Simulation summary

r2SCAN on HSE06 geometries run on monoclinic zirconium dioxide, substitutional rhodium on the zirconium site, charge -2, spin 1/2, about C1 symmetry, nucleus: O with 2 Zr at 1.98 to 2.00 Å and 1 Rh at 2.19 Å, 2.19 Å from the atom with the most spin (remark: this charge is never the stable one; in a test radical the isotropic part was over 25% off the all-electron value) finished: a_iso(¹⁷O) = -61.6 MHz, A_dip(¹⁷O) (A∥ = A_iso + 2A_dip) = -14.6 MHz
PBEsol on HSE06 geometries run on monoclinic hafnia (space group #14), substitutional titanium on the hafnium site paired with substitutional nitrogen on the oxygen site, charge +2, spin 1/2, on the O site with 3 Hf at a mean 2.08 Å, about C1 symmetry, nucleus: O with 1 Ti at 1.93 Å and 2 Hf at 2.13 to 2.20 Å, 2.46 Å from the atom with the most spin finished: a_iso(¹⁷O) = -9.48 MHz, A_dip(¹⁷O) (A∥ = A_iso + 2A_dip) = -11.7 MHz, ¹⁷O quadrupole coupling constant = -1.40 MHz, Voronoi atomic spin population ρ = 0.077 electrons
PBEsol on HSE06 geometries run on theta-aluminum oxide (space group #12), substitutional magnesium on the aluminum site paired with substitutional hafnium on the aluminum site, charge +1, spin 1/2, on the Al site with 6 O at a mean 1.93 Å and the Al site with 6 O at a mean 1.93 Å, about C1 symmetry, nucleus: O with 2 Al at 1.73 Å and 1 Mg at 1.97 Å, 2.9 Å from the atom with the most spin (remark: HSE06, which gave the structure, may spread the hole too far) finished: a_iso(¹⁷O) = -2.56 MHz, A_dip(¹⁷O) (A∥ = A_iso + 2A_dip) = -8.02 MHz, ¹⁷O quadrupole coupling constant = 2.40 MHz, Voronoi atomic spin population ρ = 0.051 electrons